First-principles data

MgCdZnSe₃ (#156) / MS2 / directional harmonic mean hole mass ⟨1/mh*⟩⁻¹: 0.355 m0
Ba2TaSnO6 (P4/mmm) / SevenNet-l3i5 (machine-learned potential) / volume per atom: 15 Å3/atom
ordered Ge₀.₅Si₀.₅O₂ (#5) / DFT-PBE / distance from silicon to the closest atom in its first coordination shell: 1.645 angstrom / longest Si–X distance (X = first-shell neighbor): 1.648 angstrom
ScInSe₂Te, 2D sheet / PET-OMat-S (machine-learned potential) / lowest q = 0 optical phonon frequency ν_opt (minus sign if imaginary): -35.92 cm-1
ordered In₀.₁₂₅Ga₀.₈₇₅Se (#156) / SevenNet-0+D3(BJ) (machine-learned potential) / E_f: -0.6 eV atom⁻¹
MgBrI (#156), -0.8% uniaxial strain along [11-20] / HSE06@PBE / computed band gap: 4.1 eV
CsCl-type PdAl / PET-OMAD-S (machine-learned potential) (remark: without LO-TO splitting) / highest-frequency Γ mode without LO–TO splitting: 236 cm-1
HfPtS₄ (#10), -1.5% biaxial strain in the (100) plane / CHGNet 0.3.0+D3(BJ) (machine-learned potential) (remark: doubtful: it relaxed to a cell whose proportions differ from the given one's by over 8%) / ΔE vs. the undeformed cell: 2.530 meV per atom / mean in-plane stress σ∥ (positive = tensile): -1.555 GPa
Sr₂ZrRuO₆ (#87), +3% biaxial strain in the (001) plane / DFT-PBEsol / volume per atom: 13 Å3/atom
ordered Hg₀.₅Zn₀.₅O (#156) / DFT-PBE / C44: 13.82 GPa / νH: 0.400 / vL (polycrystal): 3.838 km s⁻¹ / transverse wave speed cT in a polycrystalline solid: 1.567 km s⁻¹ / Debye temperature from elastic constants: 214.4 K
ZrHfO4 (I-4m2) / CHGNet 0.3.0 (machine-learned potential) / volume per atom: 15 Å3/atom
NbS₂Cl₂ (#12), -0.8% uniaxial strain along [100] / r2SCAN+D3(BJ) / electron band mass: 2.01 m0